DFT results

## trigonal HfSn3S6Se2 in P3m1, #156, (10-10) plane strained biaxially by +3%
HSE06+D3 results
lattice constant c: 25.47 Å
density ρ: 4.813 g/cm^3
mean nearest-neighbor separation: 2.568 Å
shortest Hf nearest-neighbour distance: 2.535 Å
longest Hf bond length in the first coordination shell: 2.570 Å
lattice strain Δd/d0 of the (10-10) planes: -0.837 %

## tetragonal Co2PdSi2 in P4/mbm, #127, (100) plane strained biaxially by -1.2%
DFT-r2SCAN results
lattice constant c: 2.594 Å
density ρ: 8.185 g/cm^3
mean nearest-neighbor separation: 2.356 Å
shortest Si nearest-neighbour distance: 2.320 Å
longest Si bond length in the first coordination shell: 2.833 Å
lattice strain Δd/d0 of the (100) planes: 1.050 %

## trigonal NaInHfF6 in P312, #149, (10-10) plane strained biaxially by +1%
DFT-HSE06 results
lattice constant c: 5.797 Å
density ρ: 4.101 g/cm^3
mean nearest-neighbor separation: 2.126 Å
shortest In nearest-neighbour distance: 2.832 Å
longest In bond length in the first coordination shell: 2.874 Å
lattice strain Δd/d0 of the (10-10) planes: -0.904 %

## tetragonal MgTe (magnesium telluride) in P4_2/mnm, #136, uniaxial strain ε = -1% along [100]
DFT-HSE06 results
lattice constant c: 4.628 Å
density ρ: 3.594 g/cm^3
mean nearest-neighbor separation: 2.779 Å
shortest Mg nearest-neighbour distance: 2.779 Å
longest Mg bond length in the first coordination shell: 2.815 Å
average transverse strain: 0.403 %
expt.: unstrained MgTe (wurtzite, P63mc): density = 3.85 g/cm³

## SmFe2C2 in I4/mmm, +1.5% biaxial strain in the (100) plane
DFT-PBEsol results
lattice constant c: 10.02 Å
density ρ: 8.061 g/cm^3
mean nearest-neighbor separation: 2.104 Å
shortest Fe nearest-neighbour distance: 1.893 Å
longest Fe bond length in the first coordination shell: 1.918 Å
lattice strain Δd/d0 of the (100) planes: -0.754 %

## rhombohedral BiAlO3 in R3c, +2% biaxial strain in the (10-10) plane
DFT-HSE06 results
lattice constant c: 13.62 Å
density ρ: 8.256 g/cm^3
mean nearest-neighbor separation: 1.937 Å
shortest Bi nearest-neighbour distance: 2.223 Å
longest Bi bond length in the first coordination shell: 2.683 Å
lattice strain Δd/d0 of the (10-10) planes: -1.024 %
expt.: unstrained BiAlO3 (perovskite, R3c): density = 8.201 g/cm³ (from unit-cell volume); unstrained BiAlO3 (trigonal, R3c): a = 5.375, c = 13.393 Å

## tetragonal Ti3MoRu3Co in P4mm, #99, (100) plane strained biaxially by +2%
DFT-PBEsol results
lattice constant c: 12.48 Å
density ρ: 8.800 g/cm^3
mean nearest-neighbor separation: 2.620 Å
shortest Ru nearest-neighbour distance: 2.630 Å
longest Ru bond length in the first coordination shell: 3.302 Å
lattice strain Δd/d0 of the (100) planes: -1.556 %

## hexagonal NbSe2 (niobium(IV) selenide) in P6_3/mmc, #194, uniaxial strain ε = +3% along [1-100]
r2SCAN+D3(BJ) results
lattice constant c: 24.81 Å
density ρ: 6.303 g/cm^3
mean nearest-neighbor separation: 2.598 Å
shortest Nb nearest-neighbour distance: 2.598 Å
longest Nb bond length in the first coordination shell: 2.623 Å
average transverse strain: -0.631 %
expt.: unstrained NbSe2 (4H, P63/mmc): a = 3.44, c = 25.24 Å (phase reported at Nb excess x 0.05-0.17); unstrained NbSe2 (hexagonal, P63/mmc): density = 6.3 g/cm³ (298 K)

## tetragonal Ta3Pd2 in I4/mmm, #139, (100) plane strained biaxially by -3%
DFT-r2SCAN results
lattice constant c: 15.02 Å
density ρ: 15.23 g/cm^3
mean nearest-neighbor separation: 2.746 Å
shortest Pd nearest-neighbour distance: 2.720 Å
longest Pd bond length in the first coordination shell: 3.440 Å
lattice strain Δd/d0 of the (100) planes: 4.595 %

## rhombohedral TlInB2O6 in R-3, #148, (11-20) plane strained biaxially by -2%
DFT-r2SCAN results
lattice constant c: 15.49 Å
density ρ: 6.723 g/cm^3
mean nearest-neighbor separation: 1.534 Å
shortest In nearest-neighbour distance: 2.127 Å
longest In bond length in the first coordination shell: 2.175 Å
lattice strain Δd/d0 of the (11-20) planes: 1.792 %

## tetragonal Ti4WCu3 in P4/mmm, #123, (100) plane strained biaxially by -1.5%
DFT-r2SCAN results
lattice constant c: 11.96 Å
density ρ: 7.987 g/cm^3
mean nearest-neighbor separation: 2.668 Å
shortest Cu nearest-neighbour distance: 2.652 Å
longest Cu bond length in the first coordination shell: 3.190 Å
lattice strain Δd/d0 of the (100) planes: 1.850 %

## In4N2AsSb in P-4m2, +1% uniaxial strain along [100]
DFT-r2SCAN results
lattice constant c: 11.61 Å
density ρ: 6.253 g/cm^3
mean nearest-neighbor separation: 2.361 Å
shortest As nearest-neighbour distance: 2.576 Å
longest As bond length in the first coordination shell: 2.578 Å
average transverse strain: -0.407 %

## tetragonal Fe4CoNi3 in P4mm, #99, (100) plane strained biaxially by +3%
DFT-PBEsol results
lattice constant c: 14.94 Å
density ρ: 8.464 g/cm^3
mean nearest-neighbor separation: 2.399 Å
shortest Co nearest-neighbour distance: 2.399 Å
longest Co bond length in the first coordination shell: 2.562 Å
lattice strain Δd/d0 of the (100) planes: -1.542 %

## Nb2CoIrNi8 in P-4m2, +0.8% uniaxial strain along [100]
DFT-PBEsol results
lattice constant c: 6.531 Å
density ρ: 10.69 g/cm^3
mean nearest-neighbor separation: 2.434 Å
shortest Nb nearest-neighbour distance: 2.704 Å
longest Nb bond length in the first coordination shell: 2.857 Å
average transverse strain: -0.223 %

## hexagonal Hf3IrPdIn3 in P-6, #174, (11-20) plane strained biaxially by +1%
DFT-r2SCAN results
lattice constant c: 3.346 Å
density ρ: 12.18 g/cm^3
mean nearest-neighbor separation: 2.801 Å
shortest Ir nearest-neighbour distance: 2.717 Å
longest Ir bond length in the first coordination shell: 3.346 Å
lattice strain Δd/d0 of the (11-20) planes: -0.910 %

## C14 TiCr2, (10-10) plane strained biaxially by -2.25%
DFT-r2SCAN results
lattice constant c: 7.609 Å
density ρ: 6.507 g/cm^3
mean nearest-neighbor separation: 2.476 Å
shortest Ti nearest-neighbour distance: 2.722 Å
longest Ti bond length in the first coordination shell: 2.997 Å
lattice strain Δd/d0 of the (10-10) planes: 2.087 %
expt.: unstrained TiCr2 (hexagonal, high-temperature form, P63/mmc): a = 4.9, c = 7.927 Å